With r²SCAN, we obtain for Au2TlBi2 (C2/m) a formation enthalpy of -0.03 eV atom⁻¹.

With r²SCAN, we obtain for Ba(BF4)F (Pmn21, no. 31) a formation enthalpy of -3.65 eV atom⁻¹.

With PBEsol, we obtain for Ca16Sn15SiO48 (P-1, no. 2) a formation enthalpy of -2.37 eV atom⁻¹.

With r²SCAN, we obtain for ThCo2B2 (I4/mmm) a formation enthalpy of -0.48 eV atom⁻¹.

Calculations on YRh3P (I4mm, no. 107) with r²SCAN yield a formation enthalpy of -0.98 eV atom⁻¹.

With r²SCAN+rVV10, we obtain for BeHfTe (Cmcm) a formation enthalpy of -0.66 eV atom⁻¹.

With r²SCAN+rVV10, we obtain for HfZn15Sn16Sb16P16 (P1, no. 1) a formation enthalpy of -0.13 eV atom⁻¹.

Calculations on SrIr2O6 (P-31m, no. 162) with r²SCAN yield a formation enthalpy of -1.40 eV atom⁻¹.